First-principles data

PBEsol + Boltzmann transport predicts that Al-terminated fluorite PtAl2(111) with a flat, clean surface (termination with the outermost layer 0.85 Å above the (Pt) layer beneath it, primitive surface unit cell) (remark: the same calculation in r2SCAN missed its lab check on pure metals) has a non-specularity 1 − p of electron scattering (0 if specular) of 0.718, a dρ/d(1/t) per surface in the thick-film limit of 11.24 μΩ cm nm, a non-specularity 1 − p of electron scattering, unrelaxed geometry (0 if specular) of 0.721 and a resistivity increase due to surface scattering times film thickness, per surface, for thick films with specularity set to zero of 15.66 μΩ cm nm.

r²SCAN + Boltzmann transport gives H adatom on fcc Al(100), one per surface cell (128 Å² surface supercell) (remark: this method missed its lab check) a non-specularity 1 − p of electron scattering (0 if specular) of 0.170, a dρ/d(1/t) per surface in the thick-film limit of 1.92 μΩ cm nm, a diffuse scattering cross section per defect of 12.3 Å² and a resistivity-thickness product increment from surface defects, per unit areal density (1 nm⁻²), referenced to the clean surface of 1.39 μΩ cm nm.

LAK + Boltzmann transport predicts that Si-terminated fluorite NiSi2(111) with 8.0 C atoms per nm², deposited at random and annealed (mean of 2 samples, cut with its top layer 0.78 Å above the next (Ni) layer, 151 Å² surface cell) (remark: the same calculation in r2SCAN missed its lab check on pure metals) has a non-specularity 1 − p of electron scattering (0 if specular) of 0.749 and a dρ/d(1/t) per surface in the thick-film limit of 23.46 μΩ cm nm.

LAK + Boltzmann transport predicts that Al-terminated C2/m CuAl(001) with 15.8 O atoms per nm², deposited at random and annealed (mean of 2 samples, cut with its top layer 0.22 Å above the next (Al) layer, termination variant 1, 146 Å² surface cell, cell with β = 125°) (remark: the same calculation in r2SCAN missed its lab check on pure metals; the bare face reconstructs in this cell) has a non-specularity 1 − p of electron scattering (0 if specular) of 0.571, a surface-scattering contribution to the resistivity–thickness product per surface, thick-film limit, averaged over current directions of 13.41 μΩ cm nm, a one surface's contribution to (ρ − ρ0)d in a thick film with current along [010] of 9.54 μΩ cm nm and a one surface's contribution to (ρ − ρ0)d in a thick film with current along [100] of 17.26 μΩ cm nm.

r²SCAN + Boltzmann transport predicts that Si-terminated C11b MoSi2(112) with a flat, clean surface (cut with its top layer 0.67 Å above the next (Si) layer, primitive surface cell) (remark: this method missed its lab check on pure metals) has a non-specularity 1 − p of electron scattering (0 if specular) of 0.754, a surface-scattering contribution to the resistivity–thickness product per surface, thick-film limit, averaged over current directions of 92.57 μΩ cm nm, a one surface's contribution to (ρ − ρ0)d in a thick film with current along [111̄] of 165.64 μΩ cm nm, a one surface's contribution to (ρ − ρ0)d in a thick film with current along [11̄0] of 21.57 μΩ cm nm, a non-specularity 1 − p of electron scattering, unrelaxed geometry (0 if specular) of 0.756 and a resistivity increase due to surface scattering times film thickness, per surface, for thick films with specularity set to zero of 122.77 μΩ cm nm.

r²SCAN + Boltzmann transport predicts that CsCl-type NiAl(110) under a thin melt-quenched Ta layer (layer of 26 atoms per nm², mean of 2 samples, 93 Å² surface cell) (remark: this method missed its lab check on pure metals; a learned potential made the layer; so thin a layer can crystallize, which makes the result depend on the cell) has a non-specularity 1 − p of electron scattering (0 if specular) of 0.662, a surface-scattering contribution to the resistivity–thickness product per surface, thick-film limit, averaged over current directions of 9.16 μΩ cm nm, a one surface's contribution to (ρ − ρ0)d in a thick film with current along [001] of 5.47 μΩ cm nm and a one surface's contribution to (ρ − ρ0)d in a thick film with current along [11̄0] of 12.88 μΩ cm nm.

r²SCAN + Boltzmann transport gives bcc Mo(211) with one adsorbed Mo atom per cell (146 Å² surface supercell) (remark: this method missed its lab check) a non-specularity 1 − p of electron scattering (0 if specular) of 0.611, a surface-scattering contribution to the resistivity–thickness product per surface, thick-film limit, averaged over current directions of 7.01 μΩ cm nm, a one surface's contribution to (ρ − ρ0)d in a thick film with current along [11̄1̄] of 6.27 μΩ cm nm, a one surface's contribution to (ρ − ρ0)d in a thick film with current along [011̄] of 7.75 μΩ cm nm, a diffuse scattering cross section per defect of 33.3 Å² and a resistivity-thickness product increment from surface defects, per unit areal density (1 nm⁻²), referenced to the clean surface of 3.82 μΩ cm nm.

PBEsol + Boltzmann transport gives the (100) surface of CsCl-type NiAl with one Ta atom per periodic cell adsorbed on its terminating Al plane (131 Å² surface supercell) (remark: the same calculation in r2SCAN missed its lab check on pure metals) a non-specularity 1 − p of electron scattering (0 if specular) of 0.411, a dρ/d(1/t) per surface in the thick-film limit of 4.71 μΩ cm nm, a diffuse scattering cross section per defect of 50.9 Å² and a resistivity-thickness product increment from surface defects, per unit areal density (1 nm⁻²), referenced to the clean surface of 5.84 μΩ cm nm.

PBEsol + Boltzmann transport predicts that hcp Ru(10-10) roughened by a two-layer-high mound of about one monolayer of its own atoms (termination with d₁₂ = 0.78 Å as cut, surface area per cell 92 Å²) (remark: the same calculation in r2SCAN missed its lab check) has a non-specularity 1 − p of electron scattering (0 if specular) of 0.853, a surface-scattering contribution to the resistivity–thickness product per surface, thick-film limit, averaged over current directions of 5.79 μΩ cm nm, a one surface's contribution to (ρ − ρ0)d in a thick film with current along [12̄10] of 7.95 μΩ cm nm and a one surface's contribution to (ρ − ρ0)d in a thick film with current along [0001] of 3.63 μΩ cm nm.

LAK + Boltzmann transport predicts that fcc Cu(100) under a thin melt-quenched SiO2 layer (layer of 38 atoms per nm², mean of 2 samples, 102 Å² surface cell) (remark: the same calculation in r2SCAN missed its lab check; a learned potential made the layer) has a non-specularity 1 − p of electron scattering (0 if specular) of 0.504 and a dρ/d(1/t) per surface in the thick-film limit of 5.75 μΩ cm nm.

LAK + Boltzmann transport predicts that CsCl-type RuAl(110) with one adsorbed C atom per cell (101 Å² surface cell) (remark: the same calculation in r2SCAN missed its lab check on pure metals) has a non-specularity 1 − p of electron scattering (0 if specular) of 0.553, a surface-scattering contribution to the resistivity–thickness product per surface, thick-film limit, averaged over current directions of 6.06 μΩ cm nm, a one surface's contribution to (ρ − ρ0)d in a thick film with current along [001] of 1.84 μΩ cm nm, a one surface's contribution to (ρ − ρ0)d in a thick film with current along [11̄0] of 10.28 μΩ cm nm, a diffuse scattering cross section per defect of 14.6 Å² and a resistivity-thickness product increment from surface defects, per unit areal density (1 nm⁻²), referenced to the clean surface of 1.60 μΩ cm nm.

LAK + Boltzmann transport gives C54 TiSi2(001) roughened by 0.5 monolayer of its own atoms on random lattice sites (mean of 2 samples, 157 Å² surface cell, with a the shortest axis and c the longest) (remark: the same calculation in r2SCAN missed its lab check on pure metals; the bare face reconstructs in this cell) a non-specularity 1 − p of electron scattering (0 if specular) of 0.777, a surface-scattering contribution to the resistivity–thickness product per surface, thick-film limit, averaged over current directions of 12.72 μΩ cm nm, a one surface's contribution to (ρ − ρ0)d in a thick film with current along [100] of 14.63 μΩ cm nm and a one surface's contribution to (ρ − ρ0)d in a thick film with current along [010] of 10.77 μΩ cm nm.

LAK + Boltzmann transport gives Al-terminated θ-CuAl2(001) with one adsorbed N atom per cell (144 Å² surface cell) (remark: the same calculation in r2SCAN missed its lab check on pure metals) a non-specularity 1 − p of electron scattering (0 if specular) of 0.340, a dρ/d(1/t) per surface in the thick-film limit of 6.87 μΩ cm nm, a diffuse scattering cross section per defect of 23.1 Å² and a resistivity-thickness product increment from surface defects, per unit areal density (1 nm⁻²), referenced to the clean surface of 4.67 μΩ cm nm.

r²SCAN + Boltzmann transport gives CsCl-type OsAl(110) under a thin melt-quenched Al2O3 layer (layer of 49 atoms per nm², mean of 2 samples, 102 Å² surface cell) (remark: this method missed its lab check on pure metals; a learned potential made the layer; the bare face reconstructs in this cell) a non-specularity 1 − p of electron scattering (0 if specular) of 0.748, a surface-scattering contribution to the resistivity–thickness product per surface, thick-film limit, averaged over current directions of 8.19 μΩ cm nm, a one surface's contribution to (ρ − ρ0)d in a thick film with current along [001] of 4.44 μΩ cm nm and a one surface's contribution to (ρ − ρ0)d in a thick film with current along [11̄0] of 11.94 μΩ cm nm.

PBEsol + Boltzmann transport predicts that TaN/RhAl(110) interface with a thin melt-quenched TaN layer on CsCl-type RhAl (44 atoms/nm² layer, averaged over 2 samples, 100 Å² surface cell) (remark: the same calculation in r2SCAN missed its lab check on pure metals; a learned potential made the layer; a wider cell would probably scatter more) has a non-specularity 1 − p of electron scattering (0 if specular) of 0.562, a surface-scattering contribution to the resistivity–thickness product per surface, thick-film limit, averaged over current directions of 15.57 μΩ cm nm, a one surface's contribution to (ρ − ρ0)d in a thick film with current along [001] of 18.87 μΩ cm nm and a one surface's contribution to (ρ − ρ0)d in a thick film with current along [11̄0] of 12.24 μΩ cm nm.

PBEsol + spin-orbit coupling + Boltzmann transport predicts that fcc Ir(111) with 12.7 × 10¹⁴ O atoms/cm², randomly deposited and annealed (averaged over 2 configurations, surface cell area 102 Å²) (remark: the same calculation in r2SCAN missed its lab check; some of the deposited atoms didn't stay) has a non-specularity 1 − p of electron scattering (0 if specular) of 0.896 and a dρ/d(1/t) per surface in the thick-film limit of 5.58 μΩ cm nm.

PBEsol + Boltzmann transport gives PtSi(010) surface (MnP prototype) with one fluorine adatom per simulation cell (134 Å² surface supercell) (remark: the same calculation in r2SCAN missed its lab check on pure metals) a non-specularity 1 − p of electron scattering (0 if specular) of 0.521, a surface-scattering contribution to the resistivity–thickness product per surface, thick-film limit, averaged over current directions of 15.61 μΩ cm nm, a one surface's contribution to (ρ − ρ0)d in a thick film with current along [100] of 16.99 μΩ cm nm, a one surface's contribution to (ρ − ρ0)d in a thick film with current along [001] of 14.29 μΩ cm nm, a diffuse scattering cross section per defect of 30.6 Å² and a resistivity-thickness product increment from surface defects, per unit areal density (1 nm⁻²), referenced to the clean surface of 9.15 μΩ cm nm.

LAK + Boltzmann transport predicts that flat (110) face of Ru₂Al₃ in the Os₂Al₃ structure, with no adatoms or overlayer (single primitive cell in the surface plane, no lateral supercell) (remark: the same calculation in r2SCAN missed its lab check on pure metals) has a non-specularity 1 − p of electron scattering (0 if specular) of 0.418, a surface-scattering contribution to the resistivity–thickness product per surface, thick-film limit, averaged over current directions of 21.42 μΩ cm nm, a one surface's contribution to (ρ − ρ0)d in a thick film with current along [11̄0] of 14.17 μΩ cm nm, a one surface's contribution to (ρ − ρ0)d in a thick film with current along [001] of 28.68 μΩ cm nm, a non-specularity 1 − p of electron scattering, unrelaxed geometry (0 if specular) of 0.423 and a resistivity increase due to surface scattering times film thickness, per surface, for thick films with specularity set to zero of 51.29 μΩ cm nm.

LAK + Boltzmann transport gives fcc Cu(110) with 3.7 O atoms per nm², deposited at random and annealed (mean of 2 samples, 108 Å² surface cell) (remark: the same calculation in r2SCAN missed its lab check) a non-specularity 1 − p of electron scattering (0 if specular) of 0.628, a surface-scattering contribution to the resistivity–thickness product per surface, thick-film limit, averaged over current directions of 8.28 μΩ cm nm, a one surface's contribution to (ρ − ρ0)d in a thick film with current along [11̄0] of 7.99 μΩ cm nm and a one surface's contribution to (ρ − ρ0)d in a thick film with current along [001] of 8.56 μΩ cm nm.

LAK + Boltzmann transport gives fcc Cu(110) under a thin melt-quenched TiN layer (layer of 44 atoms per nm², mean of 2 samples, 108 Å² surface cell) (remark: the same calculation in r2SCAN missed its lab check; a learned potential made the layer; so thin a layer can crystallize, which makes the result depend on the cell) a non-specularity 1 − p of electron scattering (0 if specular) of 0.915, a surface-scattering contribution to the resistivity–thickness product per surface, thick-film limit, averaged over current directions of 12.06 μΩ cm nm, a one surface's contribution to (ρ − ρ0)d in a thick film with current along [11̄0] of 11.70 μΩ cm nm and a one surface's contribution to (ρ − ρ0)d in a thick film with current along [001] of 12.43 μΩ cm nm.

LAK + Boltzmann transport predicts that bcc W(100) roughened by 0.75 monolayer of its own atoms on random lattice sites (averaged over 2 configurations, surface cell area 161 Å²) (remark: the same calculation in r2SCAN missed its lab check; the bare face reconstructs in this cell) has a non-specularity 1 − p of electron scattering (0 if specular) of 0.760 and a dρ/d(1/t) per surface in the thick-film limit of 17.42 μΩ cm nm.

r²SCAN + Boltzmann transport gives Al-terminated D022 Al3Ti(101) with a flat, clean surface (cut with its top layer 0.87 Å above the next (Al) layer, termination variant 1, primitive surface cell) (remark: this method missed its lab check on pure metals) a non-specularity 1 − p of electron scattering (0 if specular) of 0.360, a surface-scattering contribution to the resistivity–thickness product per surface, thick-film limit, averaged over current directions of 10.89 μΩ cm nm, a one surface's contribution to (ρ − ρ0)d in a thick film with current along [010] of 10.31 μΩ cm nm, a one surface's contribution to (ρ − ρ0)d in a thick film with current along [101̄] of 11.45 μΩ cm nm, a non-specularity 1 − p of electron scattering, unrelaxed geometry (0 if specular) of 0.393 and a resistivity increase due to surface scattering times film thickness, per surface, for thick films with specularity set to zero of 30.28 μΩ cm nm.

PBEsol + Boltzmann transport predicts that SiO₂/RuSi(110) interface with a thin melt-quenched SiO₂ layer on CsCl-type RuSi (37 atoms/nm² layer, averaged over 2 samples, 96 Å² surface cell) (remark: the same calculation in r2SCAN missed its lab check on pure metals; a learned potential made the layer; a wider cell would probably scatter more) has a non-specularity 1 − p of electron scattering (0 if specular) of 0.523, a surface-scattering contribution to the resistivity–thickness product per surface, thick-film limit, averaged over current directions of 16.23 μΩ cm nm, a one surface's contribution to (ρ − ρ0)d in a thick film with current along [001] of 13.63 μΩ cm nm and a one surface's contribution to (ρ − ρ0)d in a thick film with current along [11̄0] of 18.83 μΩ cm nm.

PBEsol + spin-orbit coupling + Boltzmann transport gives TiN/PtSi(010) interface with a thin melt-quenched TiN layer on MnP-type PtSi (43 atoms/nm² layer, averaged over 2 samples, 134 Å² surface cell) (remark: the same calculation in r2SCAN missed its lab check on pure metals; a learned potential made the layer; so thin a layer can crystallize, which makes the result depend on the cell) a non-specularity 1 − p of electron scattering (0 if specular) of 0.771, a surface-scattering contribution to the resistivity–thickness product per surface, thick-film limit, averaged over current directions of 21.39 μΩ cm nm, a one surface's contribution to (ρ − ρ0)d in a thick film with current along [100] of 20.18 μΩ cm nm and a one surface's contribution to (ρ − ρ0)d in a thick film with current along [001] of 22.59 μΩ cm nm.

PBEsol + Boltzmann transport predicts that fcc Cu(111) coated with a thin Ti film made by melt-and-quench (26 atoms/nm² layer, averaged over 2 samples, 89 Å² surface cell) (remark: the same calculation in r2SCAN missed its lab check; a learned potential made the layer; so thin a layer can crystallize, which makes the result depend on the cell; a lower electronic state was found but not used) has a non-specularity 1 − p of electron scattering (0 if specular) of 0.783 and a dρ/d(1/t) per surface in the thick-film limit of 9.05 μΩ cm nm.

LAK + Boltzmann transport gives fcc Rh(100) with one adsorbed H atom per cell (116 Å² surface cell) (remark: the same calculation in r2SCAN missed its lab check) a non-specularity 1 − p of electron scattering (0 if specular) of 0.478, a dρ/d(1/t) per surface in the thick-film limit of 3.15 μΩ cm nm, a diffuse scattering cross section per defect of 4.4 Å² and a resistivity-thickness product increment from surface defects, per unit areal density (1 nm⁻²), referenced to the clean surface of 0.29 μΩ cm nm.

r²SCAN + Boltzmann transport gives ScAl(110) surface (CsCl prototype) with one hydrogen adatom per simulation cell (128 Å² surface supercell) (remark: this method missed its lab check on pure metals; the bare face reconstructs in this cell) a non-specularity 1 − p of electron scattering (0 if specular) of 0.137, a surface-scattering contribution to the resistivity–thickness product per surface, thick-film limit, averaged over current directions of 5.16 μΩ cm nm, a one surface's contribution to (ρ − ρ0)d in a thick film with current along [001] of 3.99 μΩ cm nm, a one surface's contribution to (ρ − ρ0)d in a thick film with current along [11̄0] of 6.29 μΩ cm nm, a diffuse scattering cross section per defect of 12.2 Å² and a resistivity-thickness product increment from surface defects, per unit areal density (1 nm⁻²), referenced to the clean surface of 4.60 μΩ cm nm.

PBEsol + Boltzmann transport gives Si-terminated fluorite CoSi2(100) with a flat, clean surface (primitive surface cell) (remark: the same calculation in r2SCAN missed its lab check on pure metals; the bare face reconstructs in a wider cell) a non-specularity 1 − p of electron scattering (0 if specular) of 0.085, a dρ/d(1/t) per surface in the thick-film limit of 1.40 μΩ cm nm, a non-specularity 1 − p of electron scattering, unrelaxed geometry (0 if specular) of 0.090 and a resistivity increase due to surface scattering times film thickness, per surface, for thick films with specularity set to zero of 16.54 μΩ cm nm.

PBEsol + Boltzmann transport predicts that Al/Pt-terminated B20 PtAl(100) with a flat, clean surface (cut with its top layer 0.92 Å above the next (Al/Pt) layer, termination variant 1, primitive surface cell) (remark: the same calculation in r2SCAN missed its lab check on pure metals; leaves out conduction by topological surface states) has a non-specularity 1 − p of electron scattering (0 if specular) of 0.409, a surface-scattering contribution to the resistivity–thickness product per surface, thick-film limit, averaged over current directions of 28.59 μΩ cm nm, a (ρ − ρ_bulk)·t per surface of a thick film (current along the lower-ρ of two perpendicular surface axes) of 27.24 μΩ cm nm, a resistivity increase times film thickness per surface in the thick-film limit, for current along the more resistive of two perpendicular surface axes of 29.94 μΩ cm nm, a non-specularity 1 − p of electron scattering, unrelaxed geometry (0 if specular) of 0.388 and a resistivity increase due to surface scattering times film thickness, per surface, for thick films with specularity set to zero of 69.94 μΩ cm nm.

r²SCAN + Boltzmann transport predicts that adatom-roughened NiSi(010) (MnP prototype, host atoms on random lattice sites, θ = 0.25 ML) (averaged over 2 configurations, surface cell area 114 Å²) (remark: this method missed its lab check on pure metals) has a non-specularity 1 − p of electron scattering (0 if specular) of 0.889, a surface-scattering contribution to the resistivity–thickness product per surface, thick-film limit, averaged over current directions of 19.27 μΩ cm nm, a one surface's contribution to (ρ − ρ0)d in a thick film with current along [100] of 14.63 μΩ cm nm and a one surface's contribution to (ρ − ρ0)d in a thick film with current along [001] of 23.91 μΩ cm nm.

LAK + Boltzmann transport predicts that Zr-terminated CuAl2-type Zr2Si(101) with a flat, clean surface (cut with its top layer 0.38 Å above the next (Si) layer, primitive surface cell) (remark: the same calculation in r2SCAN missed its lab check on pure metals) has a non-specularity 1 − p of electron scattering (0 if specular) of 0.669, a surface-scattering contribution to the resistivity–thickness product per surface, thick-film limit, averaged over current directions of 38.35 μΩ cm nm, a one surface's contribution to (ρ − ρ0)d in a thick film with current along [010] of 28.83 μΩ cm nm, a one surface's contribution to (ρ − ρ0)d in a thick film with current along [101̄] of 48.45 μΩ cm nm, a non-specularity 1 − p of electron scattering, unrelaxed geometry (0 if specular) of 0.688 and a resistivity increase due to surface scattering times film thickness, per surface, for thick films with specularity set to zero of 57.31 μΩ cm nm.

r²SCAN + Boltzmann transport gives D513 Cu2Al3(11-20) with a flat, clean surface (142 Å² surface supercell) (remark: this method missed its lab check on pure metals) a non-specularity 1 − p of electron scattering (0 if specular) of 0.306, a surface-scattering contribution to the resistivity–thickness product per surface, thick-film limit, averaged over current directions of 8.70 μΩ cm nm, a one surface's contribution to (ρ − ρ0)d in a thick film with current along [0001] of 11.88 μΩ cm nm, a one surface's contribution to (ρ − ρ0)d in a thick film with current along [11̄00] of 5.47 μΩ cm nm, a non-specularity 1 − p of electron scattering, unrelaxed geometry (0 if specular) of 0.280 and a resistivity increase due to surface scattering times film thickness, per surface, for thick films with specularity set to zero of 28.42 μΩ cm nm.